First-principles data

At the vdW-DF-cx level, Na2ZrN2 (P-3m1) shows a density of 3.21 g/cm³, an energy above competing phases of 107 meV/atom and a states at Fermi level of 0.26 per eV per atom. According to r2SCAN+U+rVV10, germanium(IV) oxide (P-3m1) has a density of 5.38 g/cm³. Experimentally, GeO2 (amorphous, glass) has a density of 3.65 g/cm³. At the DFT (r2SCAN) level, Ce2Ni2Al (P4/mbm) shows a density of 7.36 g/cm³, an energy above competing phases of 61 meV/atom, a cohesive energy of 4.59 eV/atom and a states at Fermi level of 1.31 per eV per atom. According to DFT (r2SCAN), CaGd2N2 (P4/nmm) has a density of 6.56 g/cm³, an energy above competing phases of 59 meV/atom, a cohesive energy of 5.30 eV/atom and a states at Fermi level of 0.20 per eV per atom. According to DFT (r2SCAN), BaThO3 (Pnma) has a density of 7.99 g/cm³, an energy above competing phases of 138 meV/atom and a cohesive energy of 6.80 eV/atom. When BaThO3 (phase not stated) is measured, the density is 7.66 g/cm³. According to DFT (r2SCAN), AgUF6 (P42/mcm) has a density of 6.36 g/cm³ and a cohesive energy of 4.87 eV/atom. According to r2SCAN+rVV10, cobalt(III) oxide hydroxide (R3m) has a density of 5.02 g/cm³, an energy above competing phases of -23 meV/atom and a cohesive energy of 4.55 eV/atom. Experiment gives CoO(OH) (heterogenite, R-3m) a density of 4.931 g/cm³ (calculated from X-ray cell). At the DFT (r2SCAN) level, HfAuAl (R3m) shows a density of 11.75 g/cm³, a cohesive energy of 5.02 eV/atom and a states at Fermi level of 0.36 per eV per atom. According to DFT-PBE, Cs6PdPt2 (Immm) has a density of 4.96 g/cm³ and a cohesive energy of 2.13 eV/atom. According to r2SCAN+rVV10, Mg3Ge2H6Cl8 (P-3) has a density of 2.09 g/cm³, an energy above competing phases of 47 meV/atom and a cohesive energy of 3.17 eV/atom. According to DFT (r2SCAN), Sc2Al (I4/mmm) (no spin) has a density of 3.05 g/cm³, a cohesive energy of 4.20 eV/atom and a states at Fermi level of 0.952 per eV per atom. At the DFT-PBE level, sodium hexachlorotitanate(III) (P21/c) shows a density of 2.28 g/cm³, an energy above competing phases of 28 meV/atom and a cohesive energy of 3.46 eV/atom. At the r2SCAN+rVV10 level, NaTh2Te6 (Immm) shows a density of 6.83 g/cm³, an energy above competing phases of -10 meV/atom, a cohesive energy of 4.45 eV/atom and a states at Fermi level of 0.09 per eV per atom. According to r2SCAN+D4, CdCl2-type cadmium dibromide has a density of 5.14 g/cm³ and an energy above competing phases of -110 meV/atom. When it is measured, the density is 5192 kg/m³ (298 K). According to DFT (r2SCAN), Ti2SnO6 (P42/mnm) has a density of 5.22 g/cm³, an energy above competing phases of 39 meV/atom and a cohesive energy of 6.10 eV/atom. At the r2SCAN+rVV10 level, BiCu3O2(SeO3)2Cl (Pmmn) shows a density of 5.50 g/cm³, an energy above competing phases of -13 meV/atom and a cohesive energy of 3.94 eV/atom. As measured, it has a density of 5.42 g/cm³ (francisite, calculated from X-ray cell). At the DFT (r2SCAN) level, TiIrSi (Pnma) shows a density of 10.27 g/cm³, an energy above competing phases of -134 meV/atom, a cohesive energy of 6.56 eV/atom and a states at Fermi level of 0.75 per eV per atom. At the DFT (r2SCAN) level, LaCuSiH (P4/nmm) shows a density of 5.86 g/cm³, an energy above competing phases of 17 meV/atom, a cohesive energy of 4.35 eV/atom and a states at Fermi level of 0.36 per eV per atom. According to DFT (r2SCAN), YTh6Au3 (P63mc) has a density of 11.69 g/cm³, an energy above competing phases of 66 meV/atom, a cohesive energy of 5.40 eV/atom and a states at Fermi level of 1.26 per eV per atom. According to r2SCAN+U, manganese(II) diarsenate (C2) has a density of 4.41 g/cm³ and an energy above competing phases of -14 meV/atom. According to DFT (r2SCAN), Lu2Co15Cu2 (C2/m) has a density of 9.56 g/cm³, an energy above competing phases of 43 meV/atom, a cohesive energy of 4.65 eV/atom and a states at Fermi level of 0.70 per eV per atom. At the DFT-PBE level, KMgP (P4/nmm) shows a density of 2.06 g/cm³ and a cohesive energy of 2.62 eV/atom. According to DFT (r2SCAN), indium monoiodide (Cmcm) has a density of 5.31 g/cm³, an energy above competing phases of -42 meV/atom and a cohesive energy of 2.37 eV/atom. Experiment gives InI (Cmcm) a density of 5.39 g/cm³ (orthorhombic, calculated from crystal structure) and a cohesive energy of 2.35 eV per atom. At the r2SCAN+rVV10 level, AcSb2 (Cmce) shows a density of 7.81 g/cm³, an energy above competing phases of -7 meV/atom, a cohesive energy of 4.15 eV/atom and a states at Fermi level of 0.31 per eV per atom.